Simulation summary

Within PBE, Pb$_2$ZrTiO$_6$ (space group Fm-3m) is found to have a formation energy of -2.39 eV/atom.

ordered GeS$_{0.5}$Te$_{0.5}$ (space group P4/mmm) was studied in PET-MAD-S 1.6 (machine-learned potential), where its formation energy equals 0.00 eV/atom.

ScInGa2S6 (space group P-3m1) was studied in PBE, where its formation energy equals -0.79 eV/atom.

Pt$_3$Cu$_3$Al$_2$ (space group R-3m) was studied in PET-OMat-S (machine-learned potential), where its formation energy equals -0.50 eV/atom.